a vacant Pd site on the Pd-terminated (10-11) facet of Pd2Si (structure type Fe2P) (lowest-energy termination, no surface reconstruction) was studied in RPBE + transition-state theory with r2SCAN vibrations (remark: the same calculation in r2SCAN missed its lab check on pure metals' adatoms; the vibrations may not be converged with the k-points; a lower path may exist; the crystal distorts easily, so it may depend on the cell; may be far off, as the crystal is nearly unstable; the path runs obliquely to this direction), where its log10 of the surface-defect hopping diffusivity in cm²/s at 300 °C, parallel to [010] equals -14.0, its log10 of the surface mass-transport diffusivity δD (cm³/s) at 100 °C along [010], stoichiometric crystal equals -34.7, its log10 of the surface mass-transport diffusivity δD (cm³/s) at 300 °C along [010], stoichiometric crystal equals -25.9 and its log10 of the surface mass-transport diffusivity δD (cm³/s) at 400 °C along [010], stoichiometric crystal equals -23.5.
The Si self-interstitial in Mo5Si3 (pentamolybdenum trisilicide) (I4/mcm) was studied in r2SCAN + transition-state theory with r2SCAN vibrations (remark: this method missed its lab check on diffusion in compounds), where its log₁₀ of the defect's own diffusivity parallel to c (cm²/s, not multiplied by defect concentration) at 300 °C equals -5.2.